Computed values

Task: estimate the DFT-r2SCAN result for Hf5InSb3 [P63/mcm].
Answer: bulk modulus B$_0$ 120 GPa

Task: estimate the r2SCAN+D4 result for α-VTeO$_4$.
Answer: bulk modulus B$_0$ 44 GPa